Simulation summary

When coplanar N_Se–V_Se defect pair in 2D 2H-WSe2 (free-standing monolayer) is calculated with r2SCAN+rVV10 (remark: not checked against measurements), the neutral defect formation energy referenced to N2 gas and solid Se is 4.00 eV.
When Nb-for-W substitution in a freestanding 2H-phase WS2 monolayer is calculated with rev-vdW-DF2 (remark: a lower bound, as the guest's own compounds aren't counted; not checked against measurements), the E_form of the neutral defect, W-rich, Nb reference: bcc bulk is -0.48 eV and the E_form of the neutral defect, S-rich, Nb reference: bcc bulk is -2.97 eV.
We ran HSE06 on the F_S/V_S complex (vacancy on the opposite side of the layer) in free-standing monolayer 2H-MoS2 (remark: a lower bound, as the guest's own compounds aren't counted; not checked against measurements) and found that its defect formation energy in the neutral charge state, Mo-rich limit, F2 gas as the F reservoir is -0.66 eV and its defect formation energy in the neutral charge state, S-rich limit, F2 gas as the F reservoir is 2.26 eV.
When Pd-for-Mo substitution in a freestanding 2H-phase MoSe2 monolayer is calculated with r2SCAN+rVV10 (remark: not checked against measurements), the E_f (q = 0, fcc Pd and bcc Mo references) is 3.99 eV.